DFT results

The neutral In_Al defect in AlIn3N4 (Pmn21) (relative to the pure elements, supercell of 32 atoms) was studied in r2SCAN+D3(BJ)-ATM, where its E_f equals 2.59 eV. Within r2SCAN+D3(BJ)+SOC, the neutral V_Ga defect (site 1 of 7) in As4BGa7Sb4 (P1) (relative to the pure elements, supercell of 32 atoms) (remark: doubtful: it includes the strain energy of another functional's geometry) is found to have an E_f of 2.01 eV. Within DFT (PBEsol), the neutral V_Si defect (site 1 of 5) in GeSi7Ti6Zr2 (Cm) (relative to the pure elements, supercell of 32 atoms) is found to have an E_f of 2.89 eV. Within HSE06 hybrid DFT, the neutral Cu_i defect in AgSTl (Pnma) (relative to the pure elements, supercell of 24 atoms) (remark: doubtful: it includes the strain energy of another functional's geometry) is found to have an E_f of 1.13 eV. Within HSE06 hybrid DFT, a neutral Al interstitial in Ag12InAl3 (P4/mmm) (32-atom cell, from the pure elements) (remark: doubtful: it includes the strain energy of another functional's geometry) is found to have an E_f of 2.75 eV. Within DFT (PBEsol), a neutral Nb-on-Al antisite (next to 6 Al and 8 Ru) in Nb2Ru7Al5 (P2/m) (28-atom cell, from the pure elements) is found to have an E_f of 0.17 eV. Within HSE06+D3(BJ), the neutral V_Sc defect (4-fold site) in I3Sc2 (C2/m) (30-site supercell, μ_Sc at the Sc-rich limit) (remark: doubtful: it includes the strain energy of another functional's geometry) is found to have an E_f of 2.80 eV. Within r2SCAN+SOC, the neutral As_Pt defect in AsMgPt (F-43m) (relative to the pure elements, supercell of 48 atoms) (remark: doubtful) is found to have an E_f of 1.05 eV.